{"formula": "Al2Ti", "sg": "Cmmm", "case": "antisite disorder, long-range order parameter 0.74, where 1 is ordered and 0 random", "xc": "DFT (PBEsol)", "remark": "run without spin, though such a defect may be magnetic", "g(E_F), electronic density of states per atom at the Fermi level [states/(eV atom)]": 0.61, "energy per atom relative to the perfect crystal [eV per atom]": 0.104}
{"formula": "a free-standing (100) film of 8 cation layers cut from tetragonal (P42/nmc) HfO2", "case": "indexed on a 3.6 × 3.6 × 5.2 Å cell, with 3 H2O taken up on each face per 37 Å² cell", "xc": "r2SCAN+rVV10", "remark": "not checked against measurements; it may have no barrier to the lower form; only metastable", "avg. Bader charge of surface H2O (no cation bonds) [e]": 0.00, "average bond length d_avg between surface H2O and its 1 coordinating cation [Å]": 2.24, "average Bader charge on surface H2O species coordinated to 1 metal atom [e]": 0.01}
{"formula": "CuAl2", "sg": "I4/mcm", "case": "Mn substitutional on Cu (Mn_Cu)", "xc": "RPBE", "remark": "it's magnetic in only some functionals", "on-site magnetic moment of the Mn point defect, component along the net moment of the supercell [μB]": 2.26}
{"formula": "4H-SiC", "case": "pair made of C on the Si site and an O substitutional on C (C_Si–O_C), 4H polytype, charge +2, Cs symmetry, local vibrational mode: the highest of 2", "xc": "DFT (r2SCAN)", "proportion of the vibrational mode's kinetic energy localised on the carbon of the defect": 0.53, "proportion of the vibrational mode's kinetic energy localised on the carbon neighbour with the greater share among the 2 at 1.52 Å from the defect's carbon": 0.16, "fractional contribution to the mode kinetic energy from the lesser contributor of 2 carbon atoms 1.52 Å from the defect's carbon": 0.11, "fraction of the mode's kinetic energy on one C atom 1.53 Å from the defect C atom": 0.06, "tilt of the defect C atom's oscillation direction away from the c-axis [degrees]": 79}